First-principles data

| compound | symmetry | case | functional | result | measured |
|---|---|---|---|---|---|
| Ta2Si | I4/mcm | +0.5% biaxial strain in the (001) plane | GGA-PBEsol | mean density of states in a window of roughly ±0.2 eV centred on EF 0.559 states/eV per atom; strain-induced change in total energy 0.908 meV per atom; ⟨σ∥⟩ (tension positive) 2.049 GPa | - |
| cubic platinum silicide | Pm-3m | - | r²SCAN | mean density of states in a window of roughly ±0.2 eV centred on EF 0.302 states/eV per atom; Fermi-surface average of vF 10.50 10⁵ m/s | - |
| orthorhombic CsGaOSe | Pmm2 | - | LDA | mean density of states in a window of roughly ±0.2 eV centred on EF 0.250 states/eV per atom; Fermi-surface average of vF 3.476 10⁵ m/s | - |
| monoclinic HfTa3C4 | C2/m | +2% biaxial strain in the (100) plane | RPBE | mean density of states in a window of roughly ±0.2 eV centred on EF 0.310 states/eV per atom | - |
| hexagonal MnZn3 | P6_3/mmc | - | LDA | mean density of states in a window of roughly ±0.2 eV centred on EF 0.442 states/eV per atom; spin polarization near EF -18.55 %; maximum atom-resolved spin moment 2.623 μB | MnZn3 (α): ordered moment 2.5 μB (for Mn, neutron diffraction) |
| ε-iron | - | - | PBEsol+SOC | mean density of states in a window of roughly ±0.2 eV centred on EF 1.175 states/eV per atom; Fermi-surface average of vF 3.712 10⁵ m/s | - |
| rhombohedral Zr2CN | R-3m | +0.75% biaxial strain in the (0001) plane | r²SCAN | mean density of states in a window of roughly ±0.2 eV centred on EF 0.238 states/eV per atom; Fermi-surface average of vF 8.593 10⁵ m/s | - |
| hexagonal VTaSe4 | P-6m2 | -1.6% biaxial strain in the (0001) plane | r²SCAN | mean density of states in a window of roughly ±0.2 eV centred on EF 0.443 states/eV per atom; spin polarization near EF 2.25 %; maximum atom-resolved spin moment 1.097 μB | - |
| orthorhombic GeSiCSn | Pmm2 | - | GGA-PBEsol | mean density of states in a window of roughly ±0.2 eV centred on EF 0.264 states/eV per atom; Fermi-surface average of vF 8.369 10⁵ m/s | - |
| rhombohedral Bi3Se4 | R-3m | +1.6% uniaxial strain along [11-20] | PBE+D3(BJ) | mean density of states in a window of roughly ±0.2 eV centred on EF 0.383 states/eV per atom; strain-induced change in total energy -1.219 meV per atom; uniaxial stress (tension positive) -0.591 GPa | - |
| orthorhombic TiMoAl4 | Amm2 | - | RPBE | mean density of states in a window of roughly ±0.2 eV centred on EF 0.649 states/eV per atom | - |
| MnP-type ZrTe | Pnma | - | GGA-PBEsol | mean density of states in a window of roughly ±0.2 eV centred on EF 0.393 states/eV per atom | - |
| Hf3MoN2 | Amm2 | +3.6% uniaxial strain along [001], other dimensions held | GGA-PBEsol | mean density of states in a window of roughly ±0.2 eV centred on EF 0.552 states/eV per atom; strain-induced change in total energy 23.27 meV per atom; uniaxial stress (tension positive) 13.62 GPa | - |
| Si4C3Ge | P3m1 | - | optB88-vdW | mean density of states in a window of roughly ±0.2 eV centred on EF 0.211 states/eV per atom | - |
| trigonal Ga2NSb | P3m1 | - | revPBE+D3(BJ) | mean density of states in a window of roughly ±0.2 eV centred on EF 0.347 states/eV per atom | - |
| Ti2CSn MAX phase | P6_3/mmc | +6.75% shear strain between [0001] and [1-100] | r²SCAN | mean density of states in a window of roughly ±0.2 eV centred on EF 0.451 states/eV per atom; strain-induced change in total energy 20.85 meV per atom; shear stress component 6.538 GPa | - |